[r2SCAN shifted to the HSE06 gap + SOC] Tl2BaP4O12 (I-4): refractive index at 589 nm (across c) = 1.72, refractive index at 589 nm (along c) = 1.75
[r2SCAN+rVV10 shifted to the HSE06 gap] Y2(CO3)2(C2O4)·2H2O (Cmcm): refractive index at 589 nm (along a) = 1.60, refractive index at 589 nm (along b) = 1.58, refractive index at 589 nm (along c) = 1.55